Simulation summary

Calculations on the hcp La (0001) surface (thickness t = 11.9 Å) with r2SCAN meta-GGA yield a density of states within about 0.2 eV of the Fermi level of 1.765 states/eV per atom.
Calculations on the 4H-Ag (0001) surface (space group P6₃/mmc) (thickness t = 7.1 Å) with DFT (PBE) yield a density of states within about 0.2 eV of the Fermi level of 0.296 states/eV per atom.
Calculations on the Ti₂CN (100) surface (space group Pmmn) (thickness t = 9.0 Å) with DFT (PBEsol) yield a density of states within about 0.2 eV of the Fermi level of 0.429 states/eV per atom.
Calculations on a free-standing 2D crystal of PtSTe (space group P6₃mc) (layer count 2) with DFT-LDA yield a density of states within about 0.2 eV of the Fermi level of 0.746 states/eV per atom.
With r2SCAN meta-GGA, we obtain for the δ′-Ti₂N (001) surface (thickness t = 11.0 Å) a density of states within about 0.2 eV of the Fermi level of 0.525 states/eV per atom.
Calculations on the (100) surface of rutile VO2 (space group P42/mnm) (11.3 Å film) with r2SCAN meta-GGA yield a density of states within about 0.2 eV of the Fermi level of 0.340 states/eV per atom, a spin polarisation near the Fermi level of 100 % and a largest spin moment on one atom of 1.385 μB.
Calculations on the (001) surface of Mo2C (space group Pbcn) (5.2 Å film) with revPBE yield a density of states within about 0.2 eV of the Fermi level of 0.684 states/eV per atom.
With BLYP, we obtain for the rocksalt ScC (001) surface (thickness t = 13.9 Å) a density of states within about 0.2 eV of the Fermi level of 0.790 states/eV per atom.
With DFT (PBE), we obtain for the IrNi₃ (11-20) surface (space group R-3m) (thickness t = 5.2 Å) a density of states within about 0.2 eV of the Fermi level of 2.095 states/eV per atom, a spin polarisation near the Fermi level of -53.66 % and a largest spin moment on one atom of 0.771 μB.
Calculations on the Ta₂HfSi₆ (001) surface (space group C222) (thickness t = 19.9 Å) with DFT (PBEsol) yield a density of states within about 0.2 eV of the Fermi level of 0.388 states/eV per atom.
Calculations on a (100)-cut slab of Zr₄PtZn (~11 Å slab cut parallel to {001} of the tetragonal parent structure, with Ti occupying the outermost Zr sites) with DFT (PBEsol) yield a density of states within about 0.2 eV of the Fermi level of 1.283 states/eV per atom, a spin polarisation near the Fermi level of 4.89 % and a largest spin moment on one atom of 0.384 μB.
Calculations on the Cr₂Te₃ (11-20) surface (space group R-3) (thickness t = 13.5 Å) with DFT (PBEsol) yield a density of states within about 0.2 eV of the Fermi level of 0.451 states/eV per atom, a spin polarisation near the Fermi level of 89.65 % and a largest spin moment on one atom of 3.075 μB.
Calculations on the Ta₂AsP (010) surface (space group Imm2) (thickness t = 6.8 Å) with DFT (PBEsol) yield a density of states within about 0.2 eV of the Fermi level of 0.526 states/eV per atom.
With optB86b-vdW, we obtain for the Pd (111) surface (space group Fm-3m) (thickness t = 20.1 Å) a density of states within about 0.2 eV of the Fermi level of 2.161 states/eV per atom.
With WC, we obtain for the (11-20) surface of LuScSbBi (space group R3m) (6.4 Å film) a density of states within about 0.2 eV of the Fermi level of 0.544 states/eV per atom.
With DFT (PBEsol), we obtain for the Si₂CGe (11-20) surface (space group R3m) (thickness t = 6.7 Å) a density of states within about 0.2 eV of the Fermi level of 0.334 states/eV per atom.